{"formula": "In3Al2P3Sb2", "sg": "Imm2", "xc": "MACE-MPA-0 (machine-learned potential)", "energy of formation [eV/atom]": -0.26}
{"formula": "Mn2HfS6", "sg": "P-3m1, No. 164", "xc": "r2SCAN", "largest spin moment on one atom [μB]": 3.289}
{"formula": "AlB2N3", "sg": "I-4m2, No. 119", "case": "at 12 GPa", "xc": "optPBE-vdW", "volume [Å³/atom]": 7.2}
{"formula": "AlIrMnTa", "sg": "F-43m, No. 216", "xc": "BLYP", "shear modulus (Hill average) [GPa]": 106.3, "Young's modulus (Hill average) [GPa]": 273.6, "elastic constant C11 [GPa]": 351.0, "elastic constant C12 [GPa]": 146.0, "elastic constant C44 [GPa]": 108.8, "Poisson's ratio (Hill average)": 0.287}
{"formula": "CoPtW2P4", "sg": "P-3m1", "xc": "PBEsol", "lowest optical phonon at the zone centre (negative if imaginary) [cm⁻¹]": 59.90, "resistivity from phonons at 300 K (in the basal plane) [μΩ cm]": 30.76, "resistivity from phonons at 300 K (along c) [μΩ cm]": 66.71, "electron-phonon coupling constant λ": 0.418, "electrons' mean free path at 300 K [nm]": 5.856}
{"formula": "Ni2Zr2Ca", "sg": "I4/mmm, No. 139", "xc": "HISS", "density of states within about 0.2 eV of the Fermi level [states/eV per atom]": 0.285, "shear modulus (Hill average) [GPa]": 38.76, "Young's modulus (Hill average) [GPa]": 101.8, "elastic constant C11 [GPa]": 169.5, "elastic constant C12 [GPa]": 62.92, "elastic constant C13 [GPa]": 72.61}
{"formula": "Al7Ru", "sg": "Pmmm, No. 47", "xc": "LDA", "volume [Å³/atom]": 15.0}
{"formula": "Rh8CuAu", "sg": "P4/m", "xc": "HSE06", "volume [Å³/atom]": 13.7}
{"formula": "CaSiGeO5", "sg": "C2/c, No. 15", "xc": "r2SCAN", "density [g/cm³]": 4.237, "mean distance to the nearest neighbour [Å]": 1.753, "lattice constant a [Å]": 6.482, "lattice constant b [Å]": 8.606, "lattice constant c [Å]": 6.768, "β of the conventional cell [°]": 113.5}
{"formula": "ZnHgPb2O6", "sg": "R3", "xc": "SevenNet-l3i5+D3(BJ) (machine-learned potential)", "volume [Å³/atom]": 13.6}
{"formula": "ZrRu2In", "sg": "Fm-3m", "xc": "LDA", "remark": "without LO-TO splitting", "top optical phonon [cm-1]": 192}
{"formula": "OsCsF6", "sg": "R-3m, No. 166", "xc": "r2SCAN", "remark": "without LO-TO splitting", "top optical phonon [cm-1]": 676}